- Ca2MnI6 [P-31m]: rVV10 bulk modulus K 17 GPa
- cubic Ag5Ca [F-43m]: GGA-PBEsol density of states N(E) averaged over approximately EF ± 0.4 eV 0.395 states/eV per atom
- InAlPAs [Pmn21], (100) surface, 8.2 Å film: HSE06@PBE theoretical bandgap 2.06 eV
- δ′-dititanium nitride, substitutional vanadium on the titanium site, doped with 25% vanadium: AM05 density of states N(E) averaged over approximately EF ± 0.4 eV 0.564 states/eV per atom
- monoclinic Cr8B3C [C2]: GGA-PBEsol volume 9.0 Å^3/atom
- InGa3Te3Se [P3m1], Hg substituting for Ga (site 1 of 3), 1 in 12: r2SCAN+D3(BJ) (remark: doubtful: the moment doesn't fit the electron count, so bands are partly filled on this k-mesh) total magnetization of the cell 0.556 Bohr magnetons, maximum local spin moment 0.029 Bohr magnetons
- enargite-type Cu3SbS4, substitutional chromium on the antimony site (CrSb), 1 out of 4: r²SCAN ΔE_sub -1.42 eV
- trigonal Zn5Cd3S4Se4 [P3m1], neutral selenium-on-sulfur antisite (SeS) (site 1 of 4), cell size N_atoms = 48: N12 theoretical widest band gap in the vicinity of the Fermi level 0.898 eV, theoretical energy separation between the highest filled and lowest empty states 0.898 eV
- tetragonal ordered Ti2Ge0.5Si0.5 [P4/mcc]: GGA-PBEsol density of states N(E) averaged over approximately EF ± 0.4 eV 0.651 states/eV per atom, polycrystalline shear modulus in the Voigt-Reuss-Hill approximation 102.2 GPa, Young's modulus E in the Hill approximation 248.0 GPa, elastic modulus C11 246.0 GPa, elastic modulus C12 98.23 GPa, elastic modulus C13 77.40 GPa
- K2YScTe4 [P2/m]: r²SCAN a-axis lattice constant 7.628 Å, cell length b 4.399 Å, lattice parameter c 8.539 Å
- orthorhombic ZnAg6Au5 [Immm]: GGA-PBEsol density of states N(E) averaged over approximately EF ± 0.4 eV 0.272 states/eV per atom, polycrystalline shear modulus in the Voigt-Reuss-Hill approximation 31.48 GPa, Young's modulus E in the Hill approximation 87.88 GPa, Poisson's ratio (Voigt–Reuss–Hill average) 0.396, aggregate compressional wave velocity VP 3.587 km s⁻¹, polycrystalline transverse sound velocity 1.490 km s⁻¹
- cubic K2FrAs [Fm-3m]: r²SCAN formation enthalpy -0.40 eV/atom
- Mg3Zn8Al [Cm], neutral Al-on-Mg antisite (next to 1 Al, 3 Mg and 12 Zn), 36-atom cell: HSE density of states N(E) averaged over approximately EF ± 0.4 eV 0.256 states/eV per atom
- orthorhombic Cu3Hg4Pt [Pmmm]: r²SCAN a-axis lattice constant 3.562 Å, cell length b 4.316 Å, lattice parameter c 8.649 Å, crystallographic density Dx 14.84 g/cm3, average nearest-neighbor distance 2.776 Å, mean Hg–neighbor distance (12 nearest neighbors) 2.885 Å
- hexagonal Zn6Cu6Mg [P6/mmm]: BEEF-vdW (remark: doubtful) density of states N(E) averaged over approximately EF ± 0.4 eV 0.296 states/eV per atom
- Ba2AgZn7 [P-4m2], Al substituting for Zn (site 3 of 5), 1 in 28: vdW-DF2 density of states N(E) averaged over approximately EF ± 0.4 eV 0.615 states/eV per atom
- tetragonal ZnNiYSi2 [I-4m2], (100)-oriented surface, thickness t = 3.9 Å: GGA-PBEsol work function 3.92 eV
- half-Heusler MgNiSb [F-43m], In substituting for Mg, 1 in 8: BLYP (remark: doubtful: it includes the strain energy of another functional's geometry) ΔE_sub 1.11 eV
- tetragonal ordered Cd0.8Zn0.2Te [I-4], substitutional chlorine on the tellurium site (ClTe) (next to 3 Cd and 1 Zn), 1 out of 15: r²SCAN theoretical widest band gap in the vicinity of the Fermi level 1.118 eV, theoretical energy separation between the highest filled and lowest empty states 0.000 eV; vs experimental value: Cd0.8Zn0.2Te (alloy, F-43m): optical gap 1.57 eV (300 K, transmission cut-on energy, optical transmission)
- monoclinic Mg2Sr3BaSi4O14 [Cm]: r²SCAN conduction-band effective mass 0.46 m_e
- Pt5Ni4 [C2/m]: r2SCAN+rVV10 formation enthalpy -0.08 eV/atom
- LiInF3 [P-1], (110) surface, 8.8 Å film: GGA-PBEsol surface energy per unit area 0.74 J/m2
- tetragonal GaMo4Se8 [I-4m2]: r2SCAN+D3(BJ)-ATM (remark: doubtful: the cell's symmetry or starting geometry may have kept it from a lower structure) density of states N(E) averaged over approximately EF ± 0.4 eV 0.465 states/eV per atom, spin polarization near the Fermi level -29.20 %
- tetragonal MnTi2Zr [P4/mmm]: r²SCAN a-axis lattice constant 3.026 Å, lattice parameter c 7.259 Å, crystallographic density Dx 6.044 g/cm3, average nearest-neighbor distance 2.672 Å, minimum interatomic distance 2.554 Å